Computed values

Formula & Symmetry & Method & Remark & Highest optical phonon frequency at Γ [cm^-1] \\
\hline
Cu2HgPbS4 & I-42m & vdW-DF-C09 & without LO-TO splitting & 298 \\
WGe2 & I4/mmm, no. 139 & PET-OMAD-S (machine-learned potential) & without LO-TO splitting & 259 \\